rock-salt neptunium nitride
functional: HSE06
remark: doubtful: the cells may be in different spin or electronic states, so their differences needn't come from the stated change
density of states within about 0.2 eV of the Fermi energy: 0.383 states/eV per atom
spin polarization near the Fermi level: 29.35 %
highest spin moment of any atom: 2.875 Bohr magnetons
observed: ordered moment = 1.4 μB (for Np)

(001) Co₈Ir surface (space group I4/mmm, tetragonal), 7.0 Å thick layer
functional: BEEF-vdW
density of states within about 0.2 eV of the Fermi energy: 1.193 states/eV per atom
spin polarization near the Fermi level: -63.25 %
highest spin moment of any atom: 1.834 Bohr magnetons

Sc2Cu2Sn (space group Cmmm), (110) surface, 11.8 Å film
functional: HSE06
density of states within about 0.2 eV of the Fermi energy: 0.551 states/eV per atom

Al₂MnGe, (001)-oriented film, thickness t ≈ 8 Å (ordered-cell indices), Ga substitution at the outermost Al sites
functional: r²SCAN
density of states within about 0.2 eV of the Fermi energy: 0.472 states/eV per atom
spin polarization near the Fermi level: -20.61 %
highest spin moment of any atom: 3.385 Bohr magnetons